Calculated properties

r2SCAN+rVV10 predicts that a freestanding (211)-oriented antipolar Pbca ZrO2 thin film with a thickness of 5 cation layers (indices referred to a 10.1 × 5.3 × 5.1 Å cell, in-plane lattice parameters optimized, as-cut areas used, clean surfaces) (remark: not checked against measurements; the k-mesh can miss a band edge) has an EA (bulk band edge, mean of both faces) of 3.09 eV. r2SCAN+rVV10 predicts that a freestanding (111)-oriented monoclinic Hf0.5Zr0.5O2 (P21/c) thin film with a thickness of 8 cation layers (clean slab, Hf planes alternating with Zr planes, in-plane lattice optimized, areas referred to the as-cut slab) (remark: not checked against measurements; the k-mesh can miss a band edge) has an electron affinity χ referenced to the bulk CBM on the side with the higher vacuum level of 3.05 eV and an electron affinity (EA) based on the bulk conduction band edge, on the side where the vacuum level is lower of 3.01 eV. r2SCAN+rVV10 gives a freestanding (111)-oriented monoclinic HfO2 (P21/c) thin film with a thickness of 5 cation layers (double-sided H2O adsorption, 4 per side per 49 Å² cell) (remark: not checked against measurements; sensitive to the arrangement of H; the k-mesh can miss a band edge) an EA (bulk band edge, mean of both faces) of 1.75 eV.